Calculated properties

Sc4SnS3 in Cmmm | HISS | electronic DOS in a window of about ±0.4 eV centered on the Fermi energy 0.322 states/eV per atom
rhombohedral Re3TaS4Te4 in R3m | DFT (r2SCAN) | electronic DOS in a window of about ±0.4 eV centered on the Fermi energy 0.398 states/eV per atom
VPd5Au2 in I4/mmm, neutral H interstitial, 32-atom cell | HSE12s (remark: doubtful: the cells may be in different spin or electronic states, so their differences needn't come from the stated change) | electronic DOS in a window of about ±0.4 eV centered on the Fermi energy 0.276 states/eV per atom
trigonal Fe2LaBa3O9 in P-3m1, neutral interstitial La (La_i), 30-atom cell | N12 | electronic DOS in a window of about ±0.4 eV centered on the Fermi energy 0.277 states/eV per atom | spin polarisation near the Fermi level -55.51 % | net spin magnetic moment per cell 12.99 μ_B | maximum atom-resolved spin moment 3.556 μ_B
D022 Al3Nb, Be atom occupying an Al lattice site (Be_Al) (site 1 of 2), 3.7% Be | r²SCAN-L | electronic DOS in a window of about ±0.4 eV centered on the Fermi energy 0.213 states/eV per atom
triclinic Rh3LaMg9 in P-1, neutral missing Mg atom (v_Mg) (next to 1 La, 6 Mg and 3 Rh), 26-atom cell | hybrid DFT (HSE06) | electronic DOS in a window of about ±0.4 eV centered on the Fermi energy 0.422 states/eV per atom
tetragonal In3PtZr4 in P4/mmm | DFT (r2SCAN) | electronic DOS in a window of about ±0.4 eV centered on the Fermi energy 0.685 states/eV per atom
1T-SiTe2 in P-3m1, Nb atom occupying a Si lattice site (Nb_Si), 1 in 18 | HSEsol (remark: doubtful) | electronic DOS in a window of about ±0.4 eV centered on the Fermi energy 0.294 states/eV per atom